When a neutral N vacancy (site 1 of 3) in Nb4VN5 (P-6m2) (40-atom cell) is calculated with r2SCAN+rVV10, the density of states within about 0.4 eV of the Fermi level is 0.212 states/eV per atom.
When the (001) surface of Tl2RuCl2Br4 (C2/m) (11.7 Å film) is calculated with HSE06, the largest spin moment on one atom is 1.510 μB.
We ran HSE06 on the (010) surface of CaAg2ZnF8 (C2/m) (6.9 Å film) (remark: doubtful: it includes the strain energy of another functional's geometry) and found that its surface energy is 0.3 J/m².
We ran EV93 on a (10-10) film of Sc3As2S (about 10 Å thick ({211} on the underlying cubic axes), with In for the outermost Sc) and found that its work function is 4.3 eV.
When RuRhPtAl<sub>3</sub> (Amm2, No. 38) is calculated with r2SCAN+SOC (remark: doubtful: it includes the strain energy of another functional's geometry), the formation energy is -1.0 eV per atom.
We ran SevenNet-l3i5 (machine-learned potential) on Fe<sub>10</sub>Ga<sub>5</sub>Sn (Immm, No. 71) and found that its elastic Debye temperature is 283.1 K.
We ran PBEsol on monoclinic Ba2CaCdTi2Se8 (Pm) (remark: doubtful) and found that its mean electron effective mass is 1.55 electron masses.
When CdSbO<sub>2</sub>F (P2<sub>1</sub>/m, No. 11) is calculated with r2SCAN+D4, the volume is 15 Å³ per atom.
When a neutral Sb vacancy (site 2 of 2) in In2AsSb (P1) (32-atom cell, from the pure elements) is calculated with WC (remark: doubtful: it includes the strain energy of another functional's geometry), the formation energy is 2.2 eV.
We ran r²SCAN on tin incorporated on the indium sublattice (next to 4 Ag and 6 Au) in Au<sub>3</sub>Ag<sub>2</sub>In<sub>3</sub> (C2/m, No. 12) (substitution level 1/9) and found that its density of states within about 0.4 eV of the Fermi level is 0.291 states/eV per atom.
We ran LDA on BaSrNiMoO6 (F-43m) (remark: doubtful: it includes the strain energy of another functional's geometry) and found that its formation energy is -2.5 eV per atom.
We ran PBEsol on antimony incorporated on the selenium sublattice (site 3 of 4) in Nb<sub>2</sub>WReSe<sub>8</sub> (Pmm2, No. 25) (substitution level 1/16) (remark: doubtful: it includes the strain energy of another functional's geometry) and found that its substitution energy is 0.9 eV.
We ran PBEsol+DMFT on a neutral missing indium atom in BiInNi<sub>2</sub>O<sub>6</sub> (R3, No. 146) (40-atom supercell) and found that its largest lasting moment of a d shell in the paramagnet is 1.533 μB and its largest instantaneous moment of a d shell is 1.729 μB.
We ran PBEsol on Ba<sub>2</sub>In<sub>3</sub>Ga<sub>4</sub>Sn (P-4m2, No. 115) and found that its density of states within about 0.4 eV of the Fermi level is 0.338 states/eV per atom.
We ran HSE06 on lead incorporated on the mercury sublattice in cinnabar-type mercury selenide (substitution level 1/12) and found that its calculated widest gap near the Fermi level is 1.185 eV and its calculated gap between filled and empty levels is 1.185 eV. As measured, undoped HgSe (F-43m) has a band gap of 0.0 eV (zero-gap material).
We ran r²SCAN on a neutral missing tin atom in LiZrRhSn (F-43m, No. 216) (32-atom supercell) and found that its mean outward shift of the defect site's first shell of neighbours is -0.045 Å and its largest shift of a host atom is 0.143 Å.
We ran PET-MAD-S 1.6 (machine-learned potential) on Y2PdGe2 (P4/mbm) (remark: without LO-TO splitting) and found that its highest zone-center phonon frequency is 236 cm⁻¹.
We ran PET-OMAD-S (machine-learned potential) on gold incorporated on the lead sublattice (site 2 of 2) in Pb<sub>3</sub>Sn<sub>2</sub>HgSe<sub>6</sub> (P-1, No. 2) (substitution level 1/9) and found that its substitution energy is 1.4 eV.
When tin incorporated on the silicon sublattice in MgLaRhSi<sub>2</sub> (I-4m2, No. 119) (substitution level 1/10) is calculated with r²SCAN, the substitution energy is 0.5 eV.
When RbSc<sub>2</sub>F<sub>7</sub> (Cmmm, No. 65) is calculated with DD-r2SCANH, the calculated band gap is 11.5 eV.
When a neutral phosphorus antisite on the antimony site in La<sub>4</sub>SbP<sub>2</sub>Se (P2/m, No. 10) (32 atoms per supercell, pure elements as reference) is calculated with HSE06 (remark: doubtful: it includes the strain energy of another functional's geometry), the formation energy is -0.6 eV.
When a neutral missing selenium atom (site 4 of 5) in PtSeTe (P3m1, No. 156) (45 atoms per supercell, pure elements as reference) is calculated with optPBE-vdW (remark: doubtful: it includes the strain energy of another functional's geometry), the formation energy is 1.5 eV.
When a (10-10)-oriented surface of CoNiGe (P-62m, No. 189) (d<sub>slab</sub> = 5.7 Å) is calculated with r²SCAN, the net magnetic moment is 0.6 μB per atom.
When a neutral interstitial carbon atom in La<sub>3</sub>InO<sub>3</sub> (C2/m, No. 12) (28-atom supercell) is calculated with vdW-DF (remark: doubtful), the density of states within about 0.4 eV of the Fermi level is 0.285 states/eV per atom.
We ran PET-MAD-S 1.6 (machine-learned potential) on ordered Cu<sub>2</sub>ZnSnSe<sub>0.5</sub>S<sub>1.5</sub>Te<sub>2</sub> (Cm, No. 8) and found that its shear modulus (Hill average) is 24.01 GPa, its Young's modulus (Hill average) is 63.29 GPa, its highest zone-centre vibration of the computed cell is 283.7 cm⁻¹, its energy of mixing from Cu2ZnSnSe2Te2 and Cu2ZnSnS2Te2 in the Fmm2 structure is 0.323 meV/atom, its Poisson's ratio (Hill average) is 0.318 and its longitudinal speed of sound in a polycrystal is 4.029 km/s.
When SnS (I4/m) is calculated with LDA, the calculated smallest direct gap is 1.415 eV. Experiment gives SnS (orthorhombic, Pnma) a smallest direct gap of 1.3 eV (approximate).
We ran PBEsol on Pt5B2 (C2/c) and found that its bulk modulus is 254 GPa.
When molybdenum incorporated on the tin sublattice in Cu3Au-type Pd<sub>3</sub>Sn (substitution level 1/8) is calculated with PBEsol, the substitution energy is 2.3 eV.
When a neutral O vacancy (site 1 of 4) in HCuTlSO5 (P21/m) (36-atom cell, from the pure elements) is calculated with AM05 (remark: doubtful: it includes the strain energy of another functional's geometry), the formation energy is 2.7 eV.
We ran PBEsol on MnCoPd<sub>2</sub>Ni<sub>6</sub> (C2, No. 5) and found that its density is 9.772 g/cm³, its mean distance to the nearest neighbour is 2.435 Å, its lattice constant a is 4.353 Å, its lattice constant b is 12.80 Å, its lattice constant c is 4.356 Å and its β of the conventional cell is 108.1 °.
When ZrTiN (Pmmn, No. 59) is calculated with LDA, the density of states within about 0.4 eV of the Fermi level is 0.714 states/eV per atom.
We ran PBEsol on chlorine incorporated on the selenium sublattice in AgAlGeSe<sub>4</sub> (I-4, No. 82) (substitution level 1/20) and found that its substitution energy is 0.0 eV.